First-principles data

With r2SCAN+SOC, we obtain for the (100) facet of Rb₂HgGeSe₄ (#82) (t_film = 15.5 Å) (remark: doubtful: it includes the strain energy of another functional's geometry) an E_surf of 0.17 J/m^2.

Calculations on Zn_Pt⁰ in PtAu₂Zn (#123) (32-atom supercell) with PBEsol yield a mean density of states in a window of roughly ±0.4 eV centred on EF of 0.230 states/eV per atom.

Calculations on ordered In₀.₂₅Ga₀.₅Al₀.₂₅P (#111) with r2SCAN yield an enthalpy of formation of -0.52 eV/atom.

With PET-OMAD-S (machine-learned potential), we obtain for the (100) surface of RuCu5 (C2/m) (15.4 Å film) an E_surf of 1.83 J/m^2.

Calculations on the (11-20) surface of LaIrZn (P-6m2) (4.3 Å film) with LDA (remark: doubtful: it includes the strain energy of another functional's geometry) yield an E_surf of 1.03 J/m^2.

With sX-LDA, we obtain for the (010) facet of ordered PbS₀.₂₅Se₀.₂₅Te₀.₅ (#8) (t_film = 8.8 Å) an electron affinity χ of 3.87 eV.

With r2SCAN, we obtain for Ca5PdAu4 (P4/mmm) a lattice parameter along the a axis of 3.581 Å, a lattice constant c of 17.94 Å, a density of 7.900 g/cc, an average nearest-neighbour interatomic distance of 3.095 Å and a minimum distance between any two atoms of 3.054 Å.

Calculations on the (001) facet of Y₄PdNi (#15) (t_film = 5.1 Å) with AM05 yield a vacuum work function of 2.09 eV.

With MACE-MPA-0 (machine-learned potential), we obtain for Sn₂TiTe₅Se (#8) (remark: doubtful: it includes the strain energy of another functional's geometry) an enthalpy of formation of -0.37 eV/atom.

With HSE06+D3(BJ), we obtain for Cl_S in In₆Se₅S (#156) (1 of 4 replaced) (remark: doubtful) a computed largest Eg near the Fermi energy of 0.898 eV.

With PBEsol, we obtain for Al_Fe (next to 4 Fe and 8 Pt) in Fe₃Pt₅ (#15) (1 of 12 replaced) a mean density of states in a window of roughly ±0.4 eV centred on EF of 0.839 states/eV per atom, a spin polarization P close to the Fermi level of -39.60 %, a total spin magnetic moment of the cell of 39.73 Bohr magnetons and a maximum atom-resolved spin moment of 3.086 Bohr magnetons.

Calculations on MgScGaSe4 (P222) with PBEsol yield a one-third of the trace of the high-frequency dielectric tensor of 6.230 and an isotropically averaged refractive index n(λ → ∞) of 2.496.

With HISS+SOC, we obtain for the (110) facet of CaMgLaAg (#99) (t_film = 10.6 Å) a vacuum work function of 3.02 eV.

Calculations on Hf_Zr in MgZrRhIn (#216) (1 of 16 replaced) with r2SCAN yield a substitution energy of 0.27 eV.

Calculations on Sn substituting for Al (next to 3 As and 1 Sb) in Ga2Al3As2Sb3 (R3m) (1 in 12) with BEEF-vdW yield a substitution energy of 0.89 eV.

Calculations on the (010) facet of La₂AlSi (#38) (t_film = 6.7 Å) with r2SCAN yield an E_surf of 1.19 J/m^2.